4H-SiC (P63mc) with Tl on 6.25% of the C sites (3.0×10²¹ cm⁻³), periodic array of neutral dopants, site beside 4 Si (hexagonal), at the undoped r2SCAN lattice, site symmetry 3m, no spin-orbit coupling by TASK on r2SCAN geometries (remark: not checked against measurements; the structure may be peculiar to so small a cell; another form is close in energy, and other methods may prefer it) => computed mean position of the lowest impurity band within the gap above E_VBM 0.34 eV, computed E_IB,bottom − E_V for the lowest impurity band in the gap -0.09 eV, computed E_IB,top − E_VBM for the lowest in-gap impurity band 0.65 eV, filling of the lowest impurity band in the gap 100 %, Tl weight of the lowest impurity band in the band gap 16 %, Tl-neighbor share of the lowest in-gap impurity band 29 %
4H-SiC (P63mc) with a substitutional Zn concentration of 1.3×10²¹/cm³ (2.78% of C lattice sites), periodic array of neutral dopants, site beside 4 Si (hexagonal), at the undoped r2SCAN lattice, site symmetry 3m, no spin-orbit coupling by r²SCAN (remark: not checked against measurements; another form is close in energy, and other methods may prefer it) => computed mean position of the lowest impurity band within the gap above E_VBM 1.22 eV, computed E_IB,bottom − E_V for the lowest impurity band in the gap 1.05 eV, computed E_IB,top − E_VBM for the lowest in-gap impurity band 1.30 eV, filling of the lowest impurity band in the gap 100 %, Zn weight of the lowest impurity band in the band gap 29 %, Zn-neighbor share of the lowest in-gap impurity band 31 %